DFT results

Within HSE06, Ba4OF6 (P6_3mc, #186) is found to have a cell volume per atom of 20.5 Å³/atom.
Within diffusion Monte Carlo on cohesion (with LDA's fixed nodes, against r²SCAN+rVV10), Ba2Mg3H10 (C2/m, #12) is found to have a cohesive energy correction ΔE_coh from diffusion quantum Monte Carlo of -0.10 eV/atom.
Within r²SCAN, MgZn2P2 (P-3m1, #164) is found to have an E_f of -0.49 eV/atom.
Within PBEsol, the Pt5InSi (112) surface (P4/mmm, #123) is found to have a surface energy σ of 1.74 J/m^2.